Relaxed structures from a DFT study of the reaction CN* → C* + N* on Ir(211) precovered with 3.7 CHC per nm²

They can include metastable forms and reference structures, such as a clean host or a free molecule. Learned potentials proposed many of the starting structures, and made any amorphous part.

A slab (C8H4Ir72), relaxed in rev-vdW-DF2 with the first 36 atoms held:
84
Lattice="10.5678 0 0 -2.1136 10.3543 0 0 0 25" pbc="T T F"
Ir 9.511 0.863 6
Ir 7.397 2.589 6
Ir 5.284 4.314 6
Ir 3.17 6.04 6
Ir 1.057 7.766 6
Ir -1.057 9.492 6
Ir 3.523 0 6.788
Ir 1.409 1.726 6.788
Ir -0.705 3.451 6.788
Ir 7.75 5.177 6.788
Ir 5.636 6.903 6.788
Ir 3.523 8.629 6.788
Ir 5.988 0.863 7.575
Ir 3.875 2.589 7.575
Ir 1.761 4.314 7.575
Ir -0.352 6.04 7.575
Ir 8.102 7.766 7.575
Ir 5.988 9.492 7.575
Ir 0 0 8.363
Ir 8.454 1.726 8.363
Ir 6.341 3.451 8.363
Ir 4.227 5.177 8.363
Ir 2.114 6.903 8.363
Ir 0 8.629 8.363
Ir 2.466 0.863 9.151
Ir 0.352 2.589 9.151
Ir 8.806 4.314 9.151
Ir 6.693 6.04 9.151
Ir 4.579 7.766 9.151
Ir 2.466 9.492 9.151
Ir 7.045 0 9.938
Ir 4.932 1.726 9.938
Ir 2.818 3.451 9.938
Ir 0.705 5.177 9.938
Ir -1.409 6.903 9.938
Ir 7.045 8.629 9.938
Ir 9.515 0.854 10.67
Ir 7.383 2.576 10.68
Ir 5.267 4.299 10.672
Ir 3.166 6.046 10.688
Ir 1.043 7.763 10.679
Ir -1.059 9.464 10.684
Ir 1.409 1.698 11.493
Ir 9.857 3.432 11.488
Ir 7.736 5.155 11.479
Ir 5.616 6.886 11.482
Ir 3.509 8.628 11.475
Ir 1.393 10.343 11.486
Ir 5.989 0.861 12.282
Ir 3.882 2.616 12.255
Ir 1.757 4.303 12.255
Ir -0.331 6.03 12.262
Ir 8.107 7.775 12.264
Ir 5.97 9.492 12.251
Ir 8.459 1.739 13.132
Ir 6.305 3.462 13.098
Ir 4.248 5.153 13.133
Ir 2.089 6.928 13.112
Ir 0.012 8.612 13.1
Ir -2.103 10.324 13.083
Ir 6.715 6.07 13.816
Ir 2.462 9.488 13.791
Ir 2.44 0.766 13.87
Ir 0.337 2.545 13.93
Ir 4.547 7.73 13.926
Ir 8.747 4.341 13.973
Ir 0.67 5.116 14.542
Ir 9.121 6.862 14.506
Ir 6.983 8.602 14.541
C 9.757 1.024 14.617
C 7.53 2.878 14.629
C 3.322 6.267 14.611
Ir 7.086 0.037 14.674
Ir 4.96 1.713 14.666
Ir 2.787 3.473 14.677
C 9.067 0.111 15.501
C 6.837 1.979 15.53
C 2.556 5.419 15.492
C 2.995 1.478 15.56
C 3.7 2.399 16.273
H 9.199 0.179 16.591
H 6.941 2.103 16.617
H 2.584 5.574 16.58
H 3.9 2.631 17.317
